AM05 predicts that RbBeSb (P-6m2) has a volume of 29 Å³/atom.